Compound  Symmetry  System  Theory  Remark  Result
Bi₇IrSb₂₄S₄₈  P1, #1  -  r2SCAN+D4  -  E_f -0.3 eV per atom
Ni₃O(OH)₄  P3̄m1, #164  (0001) face  r2SCAN+U+rVV10  -  surface energy per unit area 0.3 J m-2
ordered Hf₀.₅Ti₀.₅Ru  P4/mmm, #123  (114) face  r2SCAN  -  surface energy per unit area 2.8 J m-2
Ba6Sb3O2  I4/mmm  -  r2SCAN+rVV10  -  net magnetization 0.0 Bohr magnetons per atom
Zr27AsTe26  P-6m2  (11-21) surface  r2SCAN  -  surface energy per unit area 1.2 J m-2
L12 NbZn₃  -  (221) face  PBEsol  -  surface energy per unit area 2.3 J m-2
BaZrN₂  P4/nmm, #129  -  a search for surface states (r2SCAN)  -  semilocal-DFT surface bandgap 1.34 eV
Ti2TaC3  Immm  (130) surface  RPBE  on (130), O next to Ta, H to C  final-state energy EFS for H₂O dissociation (adjacent fragments, RPBE) -0.36 eV
CuMnTe₄  P2/m, #10  -  r2SCAN+rVV10  -  E_f -0.2 eV per atom
KAu₆In₄  P6̄m2, #187  -  r2SCAN+rVV10  -  volume 22 Å³/atom
Zr2Ti3Os  R-3m  (10-14) surface  r2SCAN  -  surface energy per unit area 2.2 J m-2
Mn₃Ga₂O₈  C2/m, #12  (100) face  r2SCAN+U+rVV10  -  ionisation energy 6.0 eV
Zr₃₆In₁₈N₁₈F  P6̄m2, #187  no spin  r2SCAN  -  E_f -1.2 eV per atom
Pd₁₄AgSb  P4/mmm, #123  -  r2SCAN  -  B0 175 GPa
AgMg₂GaS₄  Pmn2₁, #31  (120) face  r2SCAN  -  surface energy per unit area 0.5 J m-2
CaTi2SnO6  Amm2  -  PBEsol  -  E_f -2.8 eV per atom